Calculated properties

ilmenite-type MnGeO3 (space group R-3) | HSE06 hybrid DFT | theoretical band gap: 3.63 eV
Ba1 Ga1 Si1 (space group P4/nmm) | r2SCAN meta-GGA | theoretical band gap: 0.00 eV
Al2 Pd1 Pt3 Zr2 (space group P3m1) | HISS | theoretical band gap: 0.00 eV
Ba6 S5 (space group C2/m) | r2SCAN meta-GGA | theoretical band gap: 0.00 eV
O12 W1 Y6 (space group R$\bar{3}$), +1.5% biaxial strain in the (11-20) plane | optB88-vdW | theoretical band gap: 3.16 eV
As1 Ca2 O7 V1 (space group Cm), +1% uniaxial strain along [100], other dimensions held | DFT (PBEsol) | theoretical band gap: 3.57 eV
HgAl2PbBr4 (space group C2/m) | HSE06 hybrid DFT | theoretical band gap: 0.00 eV
stibnite Sb2S3 (space group Pnma), +1.5% biaxial strain in the (001) plane | r2SCAN50 | theoretical band gap: 3.79 eV; vs measured: unstrained Sb2S3 (Pnma): band gap = 1.7 eV (0 K)
In1 Rh1 Zr4 (space group P4/mmm) | HSE06 hybrid DFT | theoretical band gap: 0.00 eV
Au1 Cl1 Rb2 (space group Cmcm), +1.2% uniaxial strain along [010] | HSE06 hybrid DFT | theoretical band gap: 0.74 eV
B2NP (space group P-4m2) | r2SCAN meta-GGA | theoretical band gap: 0.70 eV
Ag1 Ir1 Mg4 Sn2 (space group P$\bar{6}$m2) | rVV10 | theoretical band gap: 0.00 eV
Sr3SeTe2 (space group P-3m1) | revM11 | theoretical band gap: 7.13 eV
Al2 In1 Li3 Te6 (space group I$\bar{4}$) | DFT (PBEsol) | theoretical band gap: 1.86 eV
AuAlS2 (space group R-3m) | DFT-LDA | theoretical band gap: 1.37 eV
Sr2GeO4 (space group Ama2), -3% biaxial strain in the (010) plane, other dimensions held | r2SCAN0 | theoretical band gap: 6.18 eV
C1 Ti6 (space group P$\bar{3}$1m), on the lattice of Ti6N | HSE06 hybrid DFT | theoretical band gap: 0.00 eV
Ba1 S4 Sn2 Sr1 (space group P2/m) | evGW0@r2SCAN | theoretical band gap: 1.84 eV
Cu4 Pd1 Sn1 (space group F$\bar{4}$3m) | HSE06 hybrid DFT | theoretical band gap: 0.00 eV
Al2 As1 B1 P2 (space group I$\bar{4}$m2) | r2SCAN+D3(BJ) | theoretical band gap: 1.01 eV
Mg2 S1 Te1 (space group P3m1) | DFT-LDA | theoretical band gap: 1.34 eV
S1 Sc2 Se3 Y2 (space group Pm) | DFT-LDA | theoretical band gap: 0.00 eV
Ca3 Mg1 N1 (space group Pm$\bar{3}$m) | WC | theoretical band gap: 0.00 eV
Au1 C4 Cs2 N4 Rb1 (space group Cc) | DFT (PBEsol) | theoretical band gap: 4.23 eV